{"formula": "Ba3Al3SiGe2", "sg": "R32", "xc": "r2SCAN+rVV10", "DOS near E_F (about ±0.4 eV) [states/eV per atom]": 0.485}
{"formula": "SrCaVTaO6", "sg": "Pmmm", "xc": "DFT (r2SCAN)", "remark": "doubtful: it includes the strain energy of another functional's geometry", "excess enthalpy over a mechanical mixture of P4/mmm Sr2VTaO6 and P4/mmm Ca2VTaO6 [meV/atom]": 0.634}
{"formula": "monoclinic NaLiS2(010) surface", "sg": "No. 12", "case": "11.4 Å film", "xc": "DFT (r2SCAN)", "remark": "doubtful: it includes the strain energy of another functional's geometry", "surface energy σ [J m-2]": 0.47}
{"formula": "hexagonal PtPdSi(10-10) surface", "sg": "No. 189", "case": "5.6 Å film", "xc": "DFT (PBE)", "work function [eV]": 4.87}